Crystal; Space group; System; Theory; Density of states within about 0.4 eV of the Fermi level [states/eV per atom]
MgIn4Ga4; I4/mmm; neutral indium-on-gallium antisite, 27-atom cell; GGA-PBEsol; 0.406